Q: What does transition-state theory on r²SCAN+rVV10 give for the reaction O-H* + Ru(acac)2(CO)2 → O-Ru(acac)(CO)2* + Hacac (Ru(acac)2(CO)2 = bis(acetylacetonato)dicarbonylruthenium) at a full inhibitor layer of acetic acid (bound by AcOH + OH* → C2H3O2* + H2O; 3.4 per nm²), less one molecule per cell, on OH-terminated amorphous SiO2 (4.1 OH nm⁻²) (1.45 nm² surface unit cell, gas-phase pressure of 10 Pa) (remark: not checked against measurements; one patch of a glass that a learned potential made; the slab has a lower form; with estimated vibrations)?
A: The Arrhenius activation energy of the reaction from the adsorbed state at 250 °C is 1.33 eV, the log10 of the frequency factor for reaction of the adsorbed molecule in s⁻¹ at 250 °C is 11.3, the log10 of the first-order rate constant for reaction of the adsorbed species, in s⁻¹, at 250 °C is -1.5, the lg(k_rev/s⁻¹), T = 250 °C is 5.9, the EA (Arrhenius) for volatile product desorption at 250 °C is 1.05 eV and the log10 of the prefactor of desorption of the gaseous product in s⁻¹ at 250 °C is 18.9.

Task: estimate the transition-state theory on r²SCAN+rVV10 result for the reaction N-H* + MoO2Cl2 → N-MoO2Cl* + HCl at a full inhibitor layer of HCOOH (bound by HCOOH + NH2* → CHO2* + NH3; 4.3 per nm²), less one molecule per cell, on a-Si3N4 slab terminated by NH2 (4.3 nm⁻²) and NH (4.3 nm⁻²) (1.16 nm² surface unit cell, gas-phase pressure of 10 Pa) (remark: not checked against measurements; its edge-sharing tetrahedra may be unusually reactive; one patch of a glass that a learned potential made; the slab has a lower form; with estimated vibrations).
Answer: Arrhenius activation energy of the reaction from the adsorbed state at 400 °C 1.25 eV, log10 of the frequency factor for reaction of the adsorbed molecule in s⁻¹ at 400 °C 13.2, log10 of the first-order rate constant for reaction of the adsorbed species, in s⁻¹, at 400 °C 3.8, lg(k_rev/s⁻¹), T = 400 °C 7.7, EA (Arrhenius) for volatile product desorption at 400 °C 0.44 eV and log10 of the prefactor of desorption of the gaseous product in s⁻¹ at 400 °C 14.7